First-principles data

Formula & Symmetry & Method & V/N [A^3/atom] \\
\hline
Pd3MoZr4 & P4/mmm, #123 & r2SCAN meta-GGA & 19 \\